DFT results

[r2SCAN] Na4TeO5 in P-1, neutral missing oxygen atom, O-rich: defect formation enthalpy ΔH_f = 3.04 eV
[HSE06] Sc3MoN4 in P2/c: enthalpy of formation = -1.67 eV per atom
[r2SCAN] YZr3N in Pmn21: incompressibility = 91 GPa
[r2SCAN] Y2Ru2Si2C in C2/m: enthalpy of formation = -0.85 eV per atom
[r2SCAN] Cr2Mn3Ga in P4/mmm: volume per atom = 14.4 Å^3/atom
[RPBE] monocalcium aluminate in P2_1/m, compare: mixture: DFT-RPBE band gap energy E_g = 4.99 eV
[r2SCAN] Hf3Ir in I-42m: enthalpy of formation = -0.58 eV per atom
[HSE06] Ba2CrO4 in P21/c: enthalpy of formation = -2.58 eV per atom
[vdW-DF3-opt2] CsIrP in P4/nmm: enthalpy of formation = -0.55 eV per atom
[r2SCAN] Mn2Ir(131) slab in Cmcm: meta-GGA (r2SCAN) adsorption energy for *O = -1.24 eV, DFT-r2SCAN CO adsorption energy = -2.14 eV, E_ads(O) − E_ads(CO) (r²SCAN) = 0.90 eV
[r2SCAN+rVV10] zinc oxysulfate(100) slab in C2/c: E_surf = 0.70 J/m²
[r2SCAN] Zr3SnO8 in P2: density = 5.85 g cm⁻³, E_compound − E_competing phases = 46 meV/atom, cohesive energy = 6.82 eV per atom
[r2SCAN] Cu2ZnSnSeS3 in P1: net spin moment = 0.00 μB per atom
[r2SCAN] Rb8Li8Mg7NiO16 in Cm: density = 3.67 g cm⁻³, E_compound − E_competing phases = 28 meV/atom, cohesive energy = 4.03 eV per atom
[r2SCAN] HfZrZn2(111) slab in Fm-3m: E_surf = 2.02 J/m²
[HSE06] BeGa2S4 in I-4: theoretical E_g^dir = 3.88 eV